| crystal | symmetry | case | functional | remark | result |
|---|---|---|---|---|---|
| TaRh2B2 | No. 152 | - | DFT-r2SCAN | - | ΔE_f -0.3 eV atom⁻¹ |
| RaHf8C2N8 | No. 10 | - | DFT-r2SCAN | - | magnetic moment 0.0 Bohr magnetons per atom |
| ZrSe2 | Fd-3m | - | DFT-HSE06 | - | magnetic moment 0.0 Bohr magnetons per atom |
| TiWMn2Fe2Si2 | No. 122 | - | DFT-HSE06 | - | calculated E_gap 0.7 eV |
| NaSbSe2 | C2/c | (111) surface | r2SCAN+rVV10 | - | surface energy σ 0.3 J/m2 |
| chalcopyrite cadmium silicon diarsenide | - | - | DFT-r2SCAN | - | hydrogenic donor ionization energy E_D 5.6 meV; a_B* of a hydrogen-like donor 92.5 angstrom; static dielectric constant for point-charge screening 13.9 |
| CdBe2S3 | No. 36 | - | DFT-HSE06 | - | calculated smallest direct gap 4.23 eV; mass density 3.64 g cm⁻³ |
| Mo3NTe3 | No. 148 | - | DFT-r2SCAN | the magnetic order is undecided | magnetic moment 0.1 Bohr magnetons per atom |